Computed values

We ran r2SCAN+rVV10 on a single C adatom on Nb(100) and found that its d_min(adatom–Nb) at the saddle point of the lowest-energy hopping path is 2.04 Å, its adatom height at the transition state of the easiest hop, relative to the clean surface's outermost atom is 0.38 Å, its Bader charge at the transition state of the lowest-barrier hop is -1.55 e and its size of the adatom's Hirshfeld spin moment at the activated state of the easiest hop is 0.01 Bohr magnetons.